thermal AB-cycle ALD of CoSi (A = CoCl2, B = SiH3Cl) on Co/Si-terminated CoSi(100) (doses: 10 Pa for 2 s then 100 Pa for 10 s, with 5 s purges) was studied in a mean-field microkinetic model on rev-vdW-DF2 (worse than guessing on published processes) (remark: this model missed its lab check; growth from the precursor alone may be false; some by-products' volatility is assumed; self-limited growth, off the film's composition; the amount may depend on the film's assumed reach), where its net growth per cycle of cobalt at a deposition temperature of 300 °C equals 20 atoms/nm² and its net growth per cycle of silicon at a deposition temperature of 300 °C equals 40 atoms/nm².
thermal ALD of Co on Co(0001) from Co(CO)3(NO), then HCHO (doses: 10 Pa for 2 s then 100 Pa for 10 s, with 5 s purges) was studied in a mean-field microkinetic model on rev-vdW-DF2 (worse than guessing on published processes) (remark: this model missed its lab check; may miss an oxide, with no Hubbard U; the model has no sink for the precursor's carbon, so any that stays limits growth; saturation is unsure, as dense layers rebuild the surface; no growth of Co, with solid C favoured; that may be false, as this functional puts deposition too far uphill; a gap in growth may be false, as a full layer can jam in the model), where its net growth per cycle of cobalt at a deposition temperature of 300 °C equals 0.00 atoms/nm².
thermal ALD of CoSi2 on Si-terminated CoSi2(111) from Co(EtCp)2, then Si2Cl6, then H2 (doses: 10 Pa for 2 s then 100 Pa for 10 s then 100 Pa for 10 s, with 5 s purges) was studied in a mean-field microkinetic model on RPBE//rev-vdW-DF2 (worse than guessing on published processes) (remark: this model missed its lab check; growth from the precursor alone may be false; the model has no sink for the precursor's carbon, so any that stays limits growth; no growth of CoSi2; that may be false, as this functional puts deposition too far uphill), where its net growth per cycle of cobalt at a deposition temperature of 100 °C equals 0.00 atoms/nm², its net growth per cycle of silicon at a deposition temperature of 100 °C equals 0.00 atoms/nm², its net growth per cycle of cobalt at a deposition temperature of 200 °C equals 0.00 atoms/nm², its net growth per cycle of silicon at a deposition temperature of 200 °C equals 0.00 atoms/nm², its net growth per cycle of cobalt at a deposition temperature of 300 °C equals 0.00 atoms/nm² and its net growth per cycle of silicon at a deposition temperature of 300 °C equals 0.00 atoms/nm².